{"compound": "orthorhombic Am2OCl8", "space_group": "#71", "method": "r2SCAN+rVV10", "mean atomic volume [Å3/atom]": 30.2}
{"compound": "monoclinic Sn2CuCa8", "space_group": "#12", "system": "119Sn Mössbauer spectrum", "method": "r²SCAN", "Sn IS vs. CaSnO3 or SnO2 [mm/s]": 1.83, "QS(Sn) [mm/s]": -0.53, "Sn-site V_zz [×10²¹ V/m²]": 5.67, "asymmetry parameter of the electric field gradient at Sn": 0.91}